Simulation summary

Ni(PF3)4 adsorbed on δ-Ni2Si(100) (b < a < c setting) with Ni termination
functional: optB88-vdW//rev-vdW-DF2
remark: the same calculation in rev-vdW-DF2 missed its lab check; some starts fell apart, so it may be short-lived
ΔE_ads (negative for stable adsorption): -0.80 eV
formation energy (reference phases: Ni(s), HF(g), PH3(g), H2(g)): -8.85 eV

InGaZnO4 in the amorphous state, Ga atom (neighbours O at 1.90, 1.91 and 2.01 Å; nearest metal Ga at 2.71 Å; 3.34 Å from the defect) with the most spin in its sphere at an O vacancy (charge +1; the missing O was bonded to 2 Ga and 1 Zn; nearest metals Ga at 1.1 Å, Zn at 2.1 Å, Ga at 2.8 Å, Ga at 3.0 Å and Ga at 3.2 Å)
functional: LAK on r²SCAN geometries
remark: not checked against measurements; a learned potential made the glass; the isotropic part lacks core polarization; this form is never the stable one in HSE06
a_iso for ⁶⁹Ga: 4725 MHz
principal value of A(⁶⁹Ga) with the smallest magnitude: 4643 MHz
gallium-69 principal hyperfine parameter A of intermediate magnitude: 4647 MHz
largest-magnitude ⁶⁹Ga A-tensor principal component: 4886 MHz